Compound	System	Method	Remark	Result
hydrogen interstitial defect in a-Ga-Zn-O, Ga/Zn = 2/1	simulation cell of 168 atoms, sample ID 3, Fermi level at the conduction band bottom, energies vs. ½H₂	DD-PBE0	a learned potential made the glass; the activation energy is too high, to judge by measurements	sum of the lowest formation energy and the long-range migration barrier, charge +1 1.53 eV
antiparallel bilayer of MoSi2N4 in AbBcBbA CbBaBbC stacking	stacking written from the bottom layer up, anion sites capitalized	optB86b-vdW	not checked against measurements	interlayer C-mode frequency (rigid-layer approximation) 9.4 1/cm; interlayer breathing frequency ωLB in the rigid-layer model 30.8 1/cm
SiHF₂ on the Si/Ti-terminated C54 TiSi₂(131) surface (a < b < c setting)	-	rev-vdW-DF2	-	shortest bond between an Si atom of the adsorbate and an Si atom of the surface 2.48 Å; shortest Si-Ti distance (adsorbate Si, surface Ti) 2.67 Å; shortest H-Ti distance (adsorbate H, surface Ti) 1.91 Å; shortest F-Ti distance (adsorbate F, surface Ti) 2.15 Å; r_max(F–Si), adsorbate-internal bonds 1.77 Å; Si–H bond length in the adsorbate 1.65 Å
H elimination from adsorbed cyclo[CH(SiH₃)CHCHCHCH] to adsorbed cyclo[CH(SiH₂)CHCHCHCH] plus adsorbed H on the Si-terminated Mo₃Si(110) surface	-	rev-vdW-DF2	this method missed its lab check; the top lies below the separated reactants or products	activation energy (Ea) relative to the adsorbed reactant state 0.12 eV; transition-state energy relative to the gas-phase reactant -1.91 eV
amorphous Al2O3 with 7.2 OH per nm²	Cl atom (bonded to Si; one of 2 alike) of intact adsorbed SiCl2, coverage 0.90 per nm²	r2SCAN+rVV10	one small patch, and a learned potential made the glass; the surface is metastable, as it has a lower form; at best metastable, as a reacted form is lower; a bond of the surface opens	interatomic distance between bonded Cl and Si atoms 2.12 Å; z coordinate relative to the highest non-hydrogen atom of the slab without adsorbate 2.4 Å
unsupported 6-cation-layer (010) slab cleaved from ferroelectric o-ZrO₂ (Pca21)	bulk P along [001], H₂O surface density of 3 per 27 Å² on each of the two faces	r2SCAN+rVV10	not checked against measurements	mean d(M–O_4c) at the surface 2.18 Å; mean net Bader charge of surface O coordinated to 4 metal atoms -1.35 e; average bond length d_avg between surface OH and its 1 coordinating cation 2.03 Å; mean Bader charge of surface μ_1-OH -0.66 e; mean cation–OH bond distance for 2-fold coordinated OH at the surface 2.17 Å; mean Bader charge qB of surface OH species shared by 2 metal centres -0.69 e
Cl/Si(001)-(2×1) with ε∥ = +3.0%	reaction Ge (second layer) + Si (top layer) → Ge (top layer) + Si (second layer) (direct exchange between the top two layers; the two bonded atoms swap places directly, with no adatom or vacancy to help), surface supercell of 2.51 nm²	transition-state theory on HSE06-D3(BJ)//r2SCAN+rVV10	not checked against measurements	log k (base 10, s⁻¹), 400 °C -14.0; log k (base 10, s⁻¹), 600 °C -7.7; log k (base 10, s⁻¹), 800 °C -3.7; log k (base 10, s⁻¹), 1000 °C -1.0
Mg-doped polar orthorhombic Hf₀.₅Zr₀.₅O₂ (Pca2₁) with Mg on 3.12% of cation sites and charge-compensating vacancies on 1.56% of O sites	ε = +2% (biaxial), (001) film, Zr₁₆Hf₁₅MgO₆₃ SQS supercell, uniform P reversal, spacer and polar layers trading places	HSE06 on r2SCAN+rVV10 geometries	-	computed bandgap energy (at the transition state) 5.3 eV
Gd,Ge-codoped m-HfO₂ (P21/c), 12.5% Gd and 6.25% Ge per cation site, compensating V_O on 3.12% of O sites	zero stress, one Hf₂₆Gd₄Ge₂O₆₂ special quasirandom structure (SQS)	GGA-PBEsol	a more distorted form of the stress-free monoclinic phase is lower	tr(ε^S)/3 (static, relative) 18.0; minimum principal value of the static relative permittivity tensor at fixed strain 15.7; middle principal static relative permittivity at fixed strain 18.3; highest principal static relative permittivity at constant strain 20.0
native oxide of molybdenum, modeled as amorphous MoO₃ with 4.1 OH per nm²	tricarbonyl(trimethylenemethane)ruthenium adsorbed on a full inhibitor layer of acetic acid (bound by AcOH + OH* → C2H3O2* + H2O; 4.1 per nm²), less one molecule per cell,, supercell area 1.46 nm², p_gas = 10 Pa	transition-state theory on HSE06-D3(BJ)//r2SCAN+rVV10	not checked against measurements; a structure isn't fully relaxed; one patch of a glass that a learned potential made; the reference layer relaxed to a lower form; with estimated vibrations	log10 θeq of the intact molecule at 250 °C, neglecting reactions -8.9
an isolated pair of neutral Ar and Tc atoms	lowest electronic state found, positive if the Tc end is positive	scalar-relativistic r2SCAN	-	dipole moment function μ(R) at R = 2 Å -3.58 D; dipole moment function μ(R) at R = 2.2 Å -3.18 D; dipole moment function μ(R) at R = 2.4 Å -2.70 D; dipole moment function μ(R) at R = 2.6 Å -2.19 D; dipole moment function μ(R) at R = 2.8 Å -1.71 D; dipole moment function μ(R) at R = 3 Å -1.29 D
dissociative electron ionisation of an isolated COBr₂ molecule into CBr₂⁺, atomic oxygen and 2 outgoing electrons	-	PBE0-D3(BJ)//ωB97X-D3(BJ)	not checked against measurements	thermochemical onset at 0 K 15.95 eV
a-InGaZnO₄ cooled at a rate of 3 × 10¹² K/s	metal atom (of those within 4 Å) whose 1s level changes most at interstitial H (charge +1)	LAK on r2SCAN geometries	such values missed their lab check; a learned potential made the glass; most sites include a lasting rearrangement of the glass	average magnitude of C_Q(⁶⁷Zn) over 6 such Zn sites 26.4 MHz; unsigned ⁶⁷Zn QCC (C_Q), min. over 6 Zn sites 17.1 MHz; largest absolute ⁶⁷Zn quadrupole coupling constant C_Q among 6 sites occupied by Zn 44.5 MHz; 1σ scatter of absolute ⁶⁷Zn C_Q values over 6 sites occupied by Zn 9.8 MHz
tantalum- and nitrogen-doped tetragonal HfO₂ (space group P42/nmc) with Ta on 12.5% of the cation sites and N on 6.25% of the anion sites	zero stress, one Hf₂₈Ta₄O₆₀N₄ special quasirandom structure (SQS)	HSE	the same calculation in r2SCAN+rVV10 missed its lab check; the tetragonal cell is distorted, and is tetragonal only on average	tr(ε^S)/3 (static, relative) 28.6; minimum principal value of the static relative permittivity tensor at fixed strain 19.1; middle principal static relative permittivity at fixed strain 27.1; highest principal static relative permittivity at constant strain 39.6
benzaldehyde adsorbed on W(110), with half a layer of O in threefold hollows (2×1)	coverage 0.88 per nm², intact	r2SCAN+rVV10	-	sum of the net atomic Bader charges over the adsorbate -0.84 e; adsorbate-induced work-function shift, Δφ -0.18 eV
the gas-phase dissociative ionization e⁻ + RuF(CO)4 → RuF(CO)3 + CO⁺ + 2 e⁻	-	B2GP-PLYP-D3(BJ)//ωB97X-D3(BJ)	not checked against measurements	thermochemical onset at 0 K 15.11 eV